Simulation summary

| compound | space group | method | quadrupole coupling size (Br) [MHz] | highest NQR line (Br) [MHz] | field gradient Vzz (Cl) [×10²¹ V/m²] | field gradient's asymmetry (Cl) | quadrupole coupling size (Cl) [MHz] | highest NQR line (Cl) [MHz] |
|---|---|---|---|---|---|---|---|---|
| Ba₄BrClN₂ | No. 166 | r²SCAN+rVV10 | 38.1 | 19.0 | 1.07 | 0.00 | 2.11 | 1.06 |